First-principles data

1. AgO5SmU in Cc: r2SCAN calculated density 7.60 g cm⁻³, decomposition energy ΔEd (compound minus competing phases) 53 meV/atom
2. In12P10S3 in R3, light: lamp, lifetime: 1, gap: HSE06, bands: semilocal: HSE06, with r2SCAN's spin-orbit correction calculated band-gap energy (Eg) in the PV cell 1.54 eV
3. NNbZn in P3m1: r2SCAN atomic volume 12.8 A^3/atom
4. Bi2O5Ru in P1: r2SCAN+rVV10 formation energy per atom -1.26 eV atom⁻¹
5. N4Sc4Ti in I4/m: r2SCAN formation energy per atom -1.88 eV atom⁻¹
6. BiS3Y in C2/m, non-spin-polarized: r2SCAN+rVV10 calculated density 5.04 g cm⁻³, crystal binding energy relative to isolated atoms 4.44 eV atom⁻¹
7. GeMnN3Zr in Pc: r2SCAN formation energy per atom -0.84 eV atom⁻¹
8. CuFeO4Zn2 in P-3m1: HSE06 formation energy per atom -1.39 eV atom⁻¹
9. HfTaMoSe6 in C2: r2SCAN+rVV10 calculated density 7.40 g cm⁻³, DOS at EF 0.12 per eV per atom
10. CuO5Ti2 in C2/c: r2SCAN+U calculated density 4.68 g cm⁻³, decomposition energy ΔEd (compound minus competing phases) 57 meV/atom
11. Ga3P4 in Cm: r2SCAN+rVV10 formation energy per atom -0.41 eV atom⁻¹
12. MgTe3Zr in P2/m: r2SCAN+rVV10 formation energy per atom -0.95 eV atom⁻¹
13. CoLaO6SbSr in Pc: r2SCAN+U calculated density 6.50 g cm⁻³
14. Cu3O4Sn in C2/m: r2SCAN+rVV10 calculated density 6.25 g cm⁻³, crystal binding energy relative to isolated atoms 4.48 eV atom⁻¹
15. Na4Ni2O3 in Pmm2: r2SCAN atomic volume 14.2 A^3/atom
16. ZrTiCu2Al2 in I-42d: r2SCAN formation energy per atom -0.28 eV atom⁻¹
17. CaBe(CO3)2 in Pc, (010) surface: r2SCAN ionisation energy 6.73 eV
18. O3VZr in R-3: r2SCAN+U net spin moment 0.00 Bohr magnetons per atom
19. GaMnY in P4/nmm: r2SCAN calculated density 5.69 g cm⁻³, decomposition energy ΔEd (compound minus competing phases) -7 meV/atom, crystal binding energy relative to isolated atoms 3.91 eV atom⁻¹, DOS at EF 0.46 per eV per atom
20. Ti2VCN2 in Immm: the RPA on formation and cohesion (on r2SCAN's orbitals) (remark: from hcp Ti) RPA formation energy -1.30 eV atom⁻¹
21. O13Sr5Ti5 in P-1: r2SCAN+U maximum local magnetic moment 0.69 μB, magnetic polarization J 0.00 T, E(lowest non-FM order) − E(FM) -7 meV per magnetic atom
22. Be4NiO5 in Pmn21: r2SCAN+U net spin moment 0.00 Bohr magnetons per atom
23. Cd3Fe2Li5Mn2Rb7Se14 in Cm: r2SCAN+rVV10 shear modulus of elasticity 16 GPa, elastic modulus (E) 41 GPa
24. COTeTh2 in I-4m2: r2SCAN+rVV10 shear modulus of elasticity 39 GPa, elastic modulus (E) 100 GPa